Computed values

Calculations on polar orthorhombic (Pca21) ZrO2 with Se on 1.56% of the anion sites (unstrained Zr32O63Se supercell) with r2SCAN+rVV10 (remark: not checked against measurements) yield a calculated bandgap (counting any defect levels) of 3.23 eV. With HSE06 on r2SCAN+rVV10 geometries, we obtain for w-Al0.75Sc0.25N:B with B at 8.33% of cation sites ((0001) film, ε_xx = ε_yy = -3%, single SQS cell (Al32Sc12B4N48), lowest unconstrained switching pathway found, 48 f.u. switched) a calculated bandgap (at the transition state) of 4.38 eV. Calculations on Nb- and N-doped o-Hf0.5Zr0.5O2 (Pca2₁), Nb on 6.25% of cation sites and N on 3.12% of anion sites (no applied stress, one SQS realization with cell contents Hf15Zr15Nb2O62N2) with HSE06 on r2SCAN+rVV10 geometries (remark: not checked against measurements) yield a calculated bandgap (counting any defect levels) of 4.54 eV. Calculations on La-doped tetragonal (P42/nmc) Hf0.5Zr0.5O2 with La on 6.25% of cation sites and compensating vacancies on 1.56% of O sites (in-plane cell vectors of the polar phase's (111) plane scaled by +1% biaxial strain, own orientation of lowest energy, one special quasi-random Hf15Zr15La2O63 cell) with DFT (PBEsol) (remark: not checked against measurements; the tetragonal cell is distorted, and is tetragonal only on average) yield a calculated bandgap (counting any defect levels) of 3.95 eV. Calculations on yttrium-doped Hf0.5Zr0.5O2, monoclinic P21/c polymorph, 6.25% cation-site substitution, 1.56% of O sites vacant as compensation (in-plane cell vectors of the polar phase's (111) plane scaled by 0% biaxial strain, own orientation of lowest energy, one special quasi-random Hf15Zr15Y2O63 cell) with HSE06 on r2SCAN+rVV10 geometries (remark: not checked against measurements; the monoclinic phase is strongly distorted) yield a calculated bandgap (counting any defect levels) of 5.41 eV. Calculations on vacancy-compensated Ca-doped Pca2₁ ZrO2, Ca on 3.12% of cation sites and vacancies on 1.56% of O sites (in-plane cell vectors of the polar phase's (001) plane scaled by +2% biaxial strain, own orientation of lowest energy, one special quasi-random Zr31CaO63 cell) with DFT (PBEsol) (remark: not checked against measurements) yield a calculated bandgap (counting any defect levels) of 3.53 eV. Calculations on wurtzite-type Al0.75Sc0.25N containing O at 6.25% of anion sites and charge-balancing cation vacancies at 2.08% of cation sites ((0001) film, equibiaxial strain +2%, one SQS realization, cell contents Al35Sc12N45O3) with DFT (PBEsol) (remark: the same calculation in HSE06 missed its lab check) yield a calculated bandgap (counting any defect levels) of 3.09 eV. Calculations on a tetragonal P42/nmc HfO2 supercell with substitutional Ce clustered on adjacent positions making up 12.5% of the cation sublattice (unstrained Hf28Ce4O64 supercell) with DFT (PBEsol) (remark: not checked against measurements; the tetragonal cell is distorted, and is tetragonal only on average) yield a calculated bandgap (counting any defect levels) of 2.14 eV.